Calculated properties

Ga3P2As (P3m1), Cd substituting for Ga (site 4 of 6), 1 in 18 by PET-OMat-S (machine-learned potential) → substitution energy 0.92 eV
Cs2CuBrCl6 (I4/mmm), Se substituting for Br, 1 in 4 by LDA (remark: doubtful: it includes the strain energy of another functional's geometry) → substitution energy -0.56 eV
kesterite-type Cu2ZnGeS4, point defect Ag_Cu (site 1 of 2), 1 in 8 by PBEsol → substitution energy 0.60 eV
chalcopyrite ZnSiAs2, point defect Ga_Si, 1 in 8 by PBEsol → substitution energy 0.16 eV